{"compound": "(001)-oriented Si with an otherwise H-saturated 2×1 surface reconstruction", "system": "reaction SnH3* + H* → SnH2* + H2(g) (elimination from an adsorbed fragment; the group's H leaves with the other site's H) at the two atoms of one dimer (Si-SnH3 and Si-H), computational cell spanning 2.36 nm^2", "method": "r2SCAN+rVV10", "remark": "not checked against measurements", "activation energy [eV]": 2.08, "overall activation energy (maximum energy increase from any state to any later state, including desorption) [eV]": 2.08}